Relaxed structures from a DFT study of interstitial Li at the Ga core of the 30° Shockley partial in GaAs (F-43m)

They can include metastable forms and reference structures, such as a clean host or a free molecule. Learned potentials proposed many of the starting structures, and made any amorphous part.

The defect in the dipole's cell (As288Ga288Li, charge +2, net moment 1 μB), relaxed in r2SCAN:
577
Lattice="21.4436 -19.6645 0.9696 20.3312 19.6645 -0.8532 0 0 16.0337" pbc="T T T"
As 12.494 9.405 -0.357
Ga 28.72 10.233 -0.284
As 17.194 6.136 -0.181
Ga 26.447 6.952 -0.195
As 19.487 9.399 -0.163
As 26.423 9.399 -0.205
Ga 14.829 10.212 -0.235
Ga 21.802 10.213 -0.156
As 14.856 12.678 -0.212
Ga 24.114 13.483 -0.15
As 21.907 2.856 -0.065
Ga 17.259 3.685 -0.114
Ga 24.204 3.682 -0.087
As 24.146 6.131 -0.146
Ga 19.513 6.946 -0.148
As 21.804 12.667 -0.123
Ga 17.189 13.489 -0.137
As 17.25 15.948 -0.055
As 24.136 15.936 -0.077
Ga 19.583 16.783 -0.026
As 12.97 -0.453 0.144
Ga 15.216 0.417 0.057
Ga 22.021 0.406 0.054
Ga 12.988 -2.913 0.289
Ga 26.845 -2.867 0.256
As 29.289 -6.939 0.408
As 31.643 -3.591 0.408
Ga 10.73 -6.299 0.47
Ga 31.623 -6.109 0.496
As 10.758 -3.891 0.477
As 8.392 -7.001 0.597
Ga 6.1 -2.897 0.72
Ga 34.045 -2.843 0.864
As 6.138 -0.424 0.858
Ga 3.901 0.447 0.963
As 41.204 -0.416 1.087
Ga 38.916 0.428 1.142
As 4.22 2.888 1.202
As 34.164 -0.366 1.258
Ga 6.583 3.688 1.268
As 6.636 6.145 1.371
Ga 34.489 3.774 1.502
As 34.528 6.207 1.534
Ga 8.982 6.925 1.56
Ga 11.326 10.245 1.62
As 11.427 2.811 1.684
As 32.191 3.011 1.683
As 13.688 6.132 1.724
Ga 29.902 7.008 1.679
As 29.892 9.443 1.695
As 9.581 -0.618 1.765
Ga 13.742 3.675 1.8
As 27.617 6.147 1.798
Ga 16.016 6.947 1.806
As 16 9.405 1.783
As 22.959 9.396 1.845
Ga 18.325 10.216 1.837
Ga 25.267 10.21 1.808
As 25.261 12.66 1.836
As 18.432 2.861 1.915
As 25.373 2.863 1.921
Ga 20.741 3.677 1.928
Ga 27.659 3.698 1.869
As 20.677 6.129 1.866
Ga 22.986 6.944 1.859
As 18.339 12.674 1.87
Ga 20.659 13.492 1.89
As 30.036 -0.401 1.989
Ga 25.501 0.415 2.032
As 20.708 15.948 1.971
Ga 23.025 16.78 1.954
As 16.28 -0.411 2.118
As 23.212 -0.418 2.06
Ga 11.765 0.398 2.077
Ga 18.578 0.413 2.076
As 18.727 -16.779 2.2
Ga 21.046 -15.949 2.17
As 21.107 -13.496 2.249
As 21.041 -3.682 2.196
Ga 16.41 -2.863 2.219
Ga 23.35 -2.869 2.202
Ga 16.504 -12.655 2.309
Ga 23.429 -12.681 2.261
As 16.504 -10.209 2.334
As 23.449 -10.224 2.291
Ga 18.814 -9.397 2.291
Ga 25.774 -9.416 2.336
As 25.765 -6.957 2.312
As 18.79 -6.947 2.275
Ga 21.101 -6.134 2.261
As 14.118 -3.699 2.308
As 28.044 -3.684 2.296
Ga 14.157 -6.151 2.352
Ga 28.089 -6.145 2.388
Ga 9.556 -3.006 2.408
Ga 30.36 -2.842 2.35
As 30.448 -10.261 2.488
Ga 11.876 -9.431 2.467
As 11.862 -6.991 2.495
As 32.792 -6.936 2.543
Ga 32.172 0.701 2.467
Ga 7.233 -6.196 2.616
As 7.25 -3.753 2.67
Ga 7.492 0.417 2.745
Ga 35.138 -6.164 2.753
As 35.2 -3.701 2.854
Ga 37.555 -2.886 2.93
As 2.824 -0.42 2.969
Ga 0.541 0.428 3.024
As 37.773 -0.428 3.129
Ga 35.509 0.408 3.264
As 7.796 2.829 3.26
As 35.615 2.883 3.455
Ga 10.17 3.586 3.611
As 10.163 6.072 3.596
Ga 33.381 7.008 3.56
Ga 31.079 3.87 3.7
As 31.052 6.277 3.685
Ga 12.491 6.929 3.701
As 12.493 9.406 3.651
Ga 28.735 10.23 3.722
As 14.926 2.856 3.848
As 17.188 6.129 3.827
Ga 26.457 6.96 3.809
As 19.487 9.399 3.844
As 26.43 9.408 3.801
Ga 14.826 10.216 3.776
As 14.848 12.68 3.803
As 21.915 2.859 3.942
As 28.84 2.881 3.854
Ga 17.251 3.675 3.898
Ga 24.212 3.681 3.921
As 24.156 6.132 3.861
Ga 19.508 6.944 3.861
Ga 21.804 10.216 3.852
As 21.814 12.673 3.883
Ga 17.18 13.489 3.877
Ga 24.128 13.494 3.857
As 24.179 15.952 3.927
Ga 28.899 0.415 4.034
As 17.236 15.947 3.967
Ga 19.566 16.779 3.989
As 19.77 -0.413 4.073
As 26.631 -0.421 4.069
Ga 15.058 0.413 4.09
Ga 22.062 0.41 4.058
As 22.182 -16.777 4.167
Ga 17.588 -15.946 4.225
Ga 24.515 -15.949 4.181
As 17.579 -3.684 4.221
As 24.529 -3.69 4.227
Ga 19.879 -2.864 4.191
As 12.733 -0.432 4.2
As 17.642 -13.492 4.295
As 24.584 -13.494 4.268
Ga 19.956 -12.673 4.262
Ga 26.917 -12.686 4.334
As 19.967 -10.219 4.292
Ga 22.284 -9.406 4.291
As 15.33 -6.955 4.341
As 22.266 -6.951 4.274
Ga 17.633 -6.134 4.281
Ga 24.585 -6.144 4.301
Ga 12.941 -2.88 4.301
Ga 26.843 -2.868 4.267
As 13.051 -10.227 4.438
As 26.949 -10.223 4.354
Ga 15.353 -9.4 4.35
As 29.295 -6.938 4.415
As 31.658 -3.588 4.413
Ga 29.283 -9.415 4.465
Ga 10.671 -6.135 4.487
Ga 31.623 -6.078 4.508
As 10.637 -3.657 4.5
As 8.384 -6.988 4.605
Ga 6.168 -2.898 4.721
As 6.409 -0.434 4.815
Ga 34.036 -2.853 4.853
Ga 4.084 0.421 4.934
Ga 32.255 0.662 4.944
As 41.149 -0.42 5.118
Ga 38.869 0.428 5.185
As 4.247 2.877 5.2
As 34.377 -0.432 5.269
Ga 6.597 3.677 5.26
As 6.646 6.139 5.367
Ga 34.516 3.78 5.484
As 34.539 6.213 5.542
As 32.233 2.997 5.648
Ga 8.986 6.926 5.561
Ga 11.326 10.249 5.628
As 11.385 2.787 5.715
As 13.676 6.115 5.736
Ga 29.9 7.018 5.715
As 29.891 9.451 5.718
Ga 13.722 3.651 5.817
Ga 27.662 3.701 5.841
As 27.616 6.151 5.807
Ga 16.007 6.936 5.815
As 15.997 9.396 5.79
Ga 18.323 10.21 5.844
Ga 25.265 10.206 5.816
As 25.255 12.654 5.849
As 18.437 2.861 5.92
As 25.376 2.863 5.931
Ga 20.744 3.678 5.933
As 20.679 6.129 5.872
Ga 22.987 6.944 5.862
As 22.957 9.394 5.852
As 18.341 12.668 5.875
Ga 20.662 13.491 5.894
Ga 23.033 16.786 5.949
As 30.244 -0.353 5.981
Ga 18.594 0.413 6.048
As 20.716 15.947 5.97
As 16.304 -0.417 6.064
As 23.207 -0.417 6.09
Ga 25.496 0.413 6.067
As 18.719 -16.777 6.213
Ga 21.038 -15.946 6.182
As 21.043 -3.681 6.21
Ga 16.412 -2.867 6.213
Ga 23.352 -2.868 6.212
As 21.104 -13.492 6.258
Ga 23.425 -12.672 6.271
Ga 16.512 -12.65 6.315
As 16.507 -10.205 6.347
As 23.451 -10.216 6.299
Ga 18.817 -9.394 6.302
Ga 25.777 -9.408 6.346
As 18.79 -6.944 6.289
As 25.774 -6.947 6.319
Ga 14.163 -6.154 6.346
Ga 21.102 -6.133 6.273
As 14.12 -3.703 6.286
As 28.072 -3.663 6.298
Ga 30.391 -2.796 6.33
Ga 11.626 0.386 6.273
Ga 11.877 -9.432 6.441
As 11.866 -6.994 6.437
Ga 28.1 -6.128 6.391
As 30.449 -10.261 6.493
As 32.789 -6.935 6.549
Ga 7.226 -6.208 6.634
Ga 9.523 -3.004 6.625
As 7.224 -3.769 6.714
Ga 35.13 -6.157 6.771
As 35.181 -3.694 6.868
As 2.865 -0.412 6.911
Ga 7.348 0.437 6.945
Ga 37.533 -2.877 6.95
Ga 0.578 0.428 6.985
As 37.721 -0.416 7.189
As 9.514 -0.611 7.254
Ga 35.448 0.469 7.297
As 7.757 2.855 7.288
As 35.611 2.919 7.47
Ga 10.147 3.603 7.632
As 10.154 6.082 7.607
Ga 33.377 7.016 7.564
Ga 31.078 3.753 7.674
As 31.076 6.198 7.686
Ga 12.487 6.93 7.71
As 12.494 9.405 7.657
Ga 28.72 10.234 7.732
As 17.194 6.136 7.835
Ga 26.448 6.951 7.816
As 26.424 9.398 7.81
Ga 14.828 10.211 7.782
As 14.856 12.674 7.806
Ga 29.013 0.467 7.946
As 14.947 2.855 7.854
As 28.816 2.901 7.857
Ga 17.258 3.686 7.902
Ga 24.209 3.681 7.925
As 24.147 6.131 7.87
Ga 19.512 6.947 7.868
As 19.487 9.399 7.853
Ga 21.802 10.213 7.86
As 21.804 12.667 7.893
Ga 17.188 13.487 7.881
Ga 24.114 13.483 7.866
As 24.136 15.937 7.939
As 21.91 2.857 7.951
As 17.252 15.945 7.964
Ga 19.585 16.782 7.993
As 19.728 -0.41 8.087
As 26.722 -0.407 8.063
Ga 15.214 0.417 8.073
Ga 22.028 0.407 8.071
As 22.193 -16.778 8.167
Ga 24.524 -15.951 8.18
Ga 17.595 -15.94 8.239
As 17.563 -3.679 8.231
As 24.543 -3.68 8.234
Ga 19.866 -2.861 8.199
As 12.969 -0.453 8.16
As 17.645 -13.487 8.306
As 24.588 -13.496 8.268
Ga 19.959 -12.67 8.273
Ga 26.923 -12.696 8.335
As 19.973 -10.216 8.301
Ga 22.289 -9.402 8.301
As 22.274 -6.947 8.282
Ga 17.622 -6.131 8.291
Ga 24.593 -6.137 8.307
Ga 12.988 -2.913 8.305
Ga 26.86 -2.86 8.262
As 13.031 -10.205 8.446
As 26.95 -10.23 8.36
Ga 15.342 -9.399 8.359
As 15.315 -6.95 8.352
As 29.292 -6.94 8.422
As 31.639 -3.591 8.417
Ga 29.282 -9.418 8.471
Ga 10.729 -6.298 8.487
Ga 31.619 -6.083 8.515
As 10.757 -3.891 8.494
As 8.391 -7 8.613
Ga 6.1 -2.897 8.736
Ga 33.997 -2.843 8.863
As 6.137 -0.424 8.874
Ga 3.9 0.447 8.98
As 41.223 -0.419 9.112
Ga 38.941 0.424 9.168
As 4.219 2.888 9.219
As 34.215 -0.387 9.261
Ga 6.582 3.687 9.284
As 6.636 6.144 9.387
Ga 34.523 3.782 9.511
As 34.535 6.214 9.549
Ga 8.981 6.924 9.576
Ga 11.327 10.241 9.635
As 11.426 2.811 9.701
As 32.211 3.043 9.712
As 13.688 6.132 9.74
Ga 29.902 7.014 9.691
As 29.891 9.448 9.713
As 9.58 -0.618 9.78
Ga 13.742 3.675 9.816
As 27.617 6.153 9.814
Ga 16.015 6.946 9.824
As 16 9.403 9.8
Ga 25.266 10.211 9.823
As 18.431 2.861 9.93
As 25.374 2.864 9.935
Ga 20.74 3.678 9.941
Ga 27.656 3.705 9.866
As 20.676 6.129 9.881
Ga 22.985 6.945 9.873
As 22.958 9.396 9.861
Ga 18.325 10.214 9.854
As 18.34 12.672 9.887
As 25.261 12.66 9.852
Ga 20.66 13.491 9.908
As 30.077 -0.412 10.044
Ga 25.517 0.415 10.039
As 20.71 15.946 9.989
Ga 23.027 16.779 9.972
As 16.279 -0.411 10.133
As 23.223 -0.415 10.075
Ga 11.764 0.398 10.094
Ga 18.575 0.414 10.09
As 18.737 -16.779 10.217
Ga 21.052 -15.948 10.188
As 21.044 -3.68 10.211
Ga 16.41 -2.862 10.236
Ga 23.353 -2.866 10.214
Ga 32.218 0.677 10.171
As 21.11 -13.494 10.266
Ga 16.512 -12.651 10.324
Ga 23.431 -12.679 10.278
As 23.451 -10.222 10.307
Ga 18.817 -9.395 10.307
As 25.768 -6.954 10.327
As 18.792 -6.944 10.292
Ga 21.103 -6.132 10.277
As 14.117 -3.698 10.325
As 28.054 -3.678 10.309
As 16.507 -10.206 10.35
Ga 25.776 -9.414 10.352
Ga 14.158 -6.15 10.369
Ga 28.092 -6.142 10.398
Ga 9.556 -3.005 10.425
Ga 30.38 -2.854 10.358
As 30.448 -10.262 10.503
Ga 11.876 -9.428 10.483
As 11.862 -6.989 10.513
As 32.793 -6.943 10.552
Ga 7.232 -6.195 10.632
As 7.25 -3.752 10.686
Ga 35.135 -6.165 10.768
As 35.192 -3.701 10.848
Ga 7.491 0.417 10.762
Ga 37.55 -2.892 10.946
As 2.832 -0.421 10.99
Ga 0.551 0.427 11.048
As 37.788 -0.434 11.153
Ga 35.528 0.409 11.225
As 7.795 2.829 11.277
As 35.632 2.879 11.467
Ga 10.17 3.585 11.627
As 10.163 6.071 11.613
Ga 33.385 7.008 11.574
Ga 31.054 3.878 11.71
As 31.052 6.283 11.699
Ga 12.491 6.926 11.718
As 12.494 9.403 11.667
Ga 28.733 10.234 11.738
As 17.188 6.129 11.845
Ga 26.453 6.963 11.823
As 26.429 9.41 11.817
Ga 14.826 10.214 11.792
As 14.85 12.68 11.816
As 14.926 2.857 11.864
As 28.82 2.904 11.873
Ga 17.251 3.675 11.914
Ga 24.207 3.684 11.931
As 24.153 6.134 11.876
Ga 19.508 6.943 11.878
As 19.488 9.398 11.861
Ga 21.804 10.216 11.869
As 21.816 12.672 11.9
Ga 17.182 13.486 11.894
Ga 24.129 13.493 11.874
As 24.18 15.951 11.945
Ga 28.88 0.45 11.997
As 21.912 2.859 11.956
As 17.237 15.945 11.981
Ga 19.567 16.778 12.006
As 19.766 -0.413 12.085
As 26.629 -0.421 12.093
Ga 15.057 0.413 12.106
Ga 22.056 0.411 12.066
As 22.186 -16.777 12.186
Ga 17.603 -15.945 12.241
Ga 24.517 -15.949 12.2
As 17.578 -3.684 12.237
As 24.528 -3.688 12.243
Ga 19.878 -2.864 12.206
As 12.733 -0.432 12.216
As 17.645 -13.491 12.312
As 24.584 -13.495 12.285
Ga 19.958 -12.672 12.279
As 19.968 -10.218 12.309
Ga 22.285 -9.405 12.308
As 22.267 -6.951 12.291
Ga 17.633 -6.135 12.298
Ga 24.586 -6.144 12.315
Ga 12.941 -2.88 12.317
Ga 26.842 -2.871 12.272
Ga 26.917 -12.688 12.35
As 26.948 -10.226 12.371
Ga 15.353 -9.401 12.367
As 15.329 -6.955 12.358
As 29.292 -6.944 12.429
As 31.655 -3.614 12.423
As 13.051 -10.227 12.454
Ga 29.282 -9.421 12.48
Ga 10.67 -6.134 12.504
Ga 31.623 -6.104 12.519
As 10.637 -3.656 12.517
As 8.383 -6.986 12.622
Ga 6.169 -2.898 12.738
Ga 34.027 -2.877 12.847
As 6.413 -0.435 12.834
Ga 4.088 0.42 12.953
Ga 32.203 0.682 13.003
As 41.15 -0.421 13.139
As 34.335 -0.431 13.221
Ga 38.871 0.428 13.204
As 4.249 2.876 13.218
Ga 6.598 3.677 13.278
As 6.646 6.139 13.384
Ga 34.525 3.772 13.489
As 34.534 6.206 13.557
Ga 8.987 6.924 13.578
Ga 11.328 10.241 13.646
As 11.385 2.787 13.732
As 32.218 3.013 13.654
Ga 29.896 7.02 13.732
As 29.889 9.452 13.733
Ga 13.723 3.65 13.835
As 13.676 6.114 13.753
As 27.61 6.159 13.824
Ga 16.008 6.936 13.832
As 15.997 9.396 13.807
Ga 25.264 10.206 13.834
As 18.436 2.861 13.936
As 25.361 2.865 13.945
Ga 20.743 3.678 13.949
Ga 27.64 3.713 13.866
As 20.678 6.129 13.889
Ga 22.987 6.944 13.88
As 22.957 9.394 13.869
Ga 18.324 10.21 13.862
As 18.342 12.667 13.892
As 25.256 12.653 13.867
Ga 20.663 13.49 13.912
As 30.188 -0.378 13.999
As 20.717 15.946 13.987
Ga 23.034 16.785 13.966
As 16.303 -0.417 14.08
As 23.188 -0.42 14.099
Ga 18.593 0.413 14.063
Ga 25.468 0.416 14.075
As 18.721 -16.778 14.233
Ga 21.042 -15.946 14.201
As 21.039 -3.683 14.226
Ga 16.411 -2.868 14.229
Ga 23.347 -2.87 14.228
As 21.103 -13.493 14.276
Ga 16.51 -12.654 14.331
Ga 23.425 -12.673 14.288
As 23.449 -10.218 14.316
Ga 18.815 -9.397 14.319
As 25.769 -6.952 14.336
As 18.788 -6.947 14.306
Ga 21.099 -6.136 14.289
As 14.12 -3.704 14.303
As 28.044 -3.677 14.317
Ga 30.361 -2.856 14.322
Ga 11.627 0.386 14.29
As 16.504 -10.209 14.363
Ga 25.775 -9.412 14.363
Ga 14.162 -6.154 14.363
Ga 28.096 -6.144 14.405
As 30.45 -10.262 14.51
Ga 11.876 -9.433 14.458
As 11.865 -6.995 14.454
As 32.794 -6.941 14.562
Ga 9.523 -3.004 14.642
Ga 7.226 -6.207 14.652
As 7.225 -3.769 14.732
Ga 35.134 -6.158 14.784
As 35.181 -3.688 14.875
As 2.866 -0.413 14.929
Ga 37.534 -2.879 14.961
Ga 0.578 0.428 15.003
Ga 7.35 0.437 14.963
As 37.683 -0.414 15.188
As 9.516 -0.611 15.273
Ga 35.4 0.477 15.315
As 7.758 2.855 15.306
As 35.596 2.921 15.492
Ga 10.148 3.603 15.65
As 10.154 6.082 15.625
Ga 33.373 7.008 15.584
Ga 31.06 3.747 15.714
As 31.069 6.193 15.697
Ga 12.488 6.929 15.728
As 14.948 2.855 15.872
As 28.795 2.904 15.87
Ga 28.925 0.47 15.981
Li 31.848 -0.768 16.058
As 19.724 -0.412 16.104
As 26.665 -0.419 16.069
As 22.194 -16.778 16.186
Ga 24.525 -15.951 16.198
As 17.561 -3.681 16.247
Ga 19.865 -2.862 16.216
Ga 17.587 -15.942 16.254
As 17.639 -13.49 16.323
As 24.588 -13.496 16.285
Ga 19.955 -12.673 16.289
As 19.969 -10.219 16.318
Ga 22.286 -9.406 16.318
As 22.27 -6.951 16.299
Ga 17.62 -6.133 16.308
Ga 24.588 -6.143 16.325
As 24.532 -3.687 16.251
Ga 26.924 -12.696 16.352
As 26.951 -10.23 16.377
Ga 15.339 -9.402 16.376
As 15.313 -6.953 16.369
As 13.028 -10.211 16.462
Ga 29.284 -9.421 16.489
